Simulation summary

Mn2InTaO6 (R3) | TM | largest atomic spin magnetic moment: 0.892 μ_B
Cu2MoO5 (C2/m) | GGA-PBEsol (remark: doubtful) | atomic volume: 13.2 A^3/atom
ZrNb2P (Cmcm), Hf-on-Nb substitution (HfNb), sublattice concentration 1/12 | r²SCAN | length of lattice vector a: 3.545 angstrom | b-axis lattice constant: 9.997 angstrom | unit-cell parameter c: 8.047 angstrom | mean dopant-site bond length (CN = 11): 2.948 angstrom | ΔV_atom/V_atom: 0.702 %
PdAu2Al6(001) surface (Immm), t_film = 6.3 Å | MS0 (remark: doubtful) | electronic density of states near the Fermi level (within about 0.2 eV): 0.444 states/eV per atom
Ca2AuGa (Amm2), (010) surface, 8.2 Å film | HISS (remark: doubtful: it includes the strain energy of another functional's geometry) | surface formation energy: 0.72 J/m^2
Mo4TeSe2S5, sheet | DFT-LDA (remark: doubtful: it includes the strain energy of another functional's geometry) | mixing enthalpy ΔH_mix with respect to Mo2SeS3 and Mo2Te3Se in the same 2D structure: -2.207 meV atom⁻¹
low-cristobalite aluminium orthophosphate, Zn-on-Al substitution (ZnAl), sublattice concentration 1/4 | GGA-PBEsol | ΔE_sub: 6.46 eV
YSc2Ir3 (P4/mmm), (110) surface, 9.2 Å film | DFT-LDA | electron work function: 3.68 eV